Computed values

| compound | symmetry | functional | computed bandgap [eV] |
|---|---|---|---|
| rhombohedral MgGeSe2 | R-3m | LDA | 0.69 |